{"formula": "O vacancy in the vicinity of the a-In3GaZn2O8/a-Al2O3 interface", "case": "0.4 Å into the amorphous Al2O3 from interface 2", "xc": "HISS", "remark": "one site in one model; shallow levels aren't counted; a nearby site is lower; a lower state of another sort isn't counted; includes a wider rearrangement of the stack; a lower structure may be missing", "stable charge across the gap of amorphous In3GaZn2O8 [e]": 2}